Calculations on NiPdP (P-62m, hexagonal) with r²SCAN yield a lowest plasmon energy of 18.81 eV and a hyperbolic bandwidth of 0.00 eV. Calculations on Pd5S2 (C2/c, monoclinic) with r²SCAN yield a lowest plasmon energy of 18.78 eV. With r²SCAN, we obtain for Cu5Si2S7 (Cc, monoclinic) a lowest plasmon energy of 19.25 eV and a hyperbolic bandwidth of 0.00 eV. Calculations on USn3 (Pm-3m) with r²SCAN yield a lowest plasmon energy of 14.07 eV. Calculations on CuPSe (Pnma, orthorhombic) with r²SCAN yield a lowest plasmon energy of 18.58 eV and a hyperbolic bandwidth of 0.00 eV. Calculations on Y2IrZn (P21/m) with r²SCAN yield a lowest plasmon energy of 12.76 eV. With r²SCAN, we obtain for BaRh2GeAs (I4mm, tetragonal) a lowest plasmon energy of 15.14 eV and a hyperbolic bandwidth of 0.00 eV. Calculations on antiperovskite Fe3SnC (Pm-3m) with r²SCAN yield a lowest plasmon energy of 16.38 eV.